wurtzite GaN [P63mc], P on N's site next to interstitial F, charge 0, spin 1/2, about Cs symmetry, nucleus: Ga with 4 N at 1.96 to 2.01 Å and 1 F at 2.08 Å, 3.75 Å from the atom with the most spin, mean of 2 alike by PBEsol on HSE06 geometries (remark: this charge is never the stable one; the isotropic part lacks core polarization) -> isotropic hf interaction constant a of ⁶⁹Ga -8.53 MHz, anisotropic part (A∥ − a_iso)/2 of the ⁶⁹Ga hyperfine interaction 0.48 MHz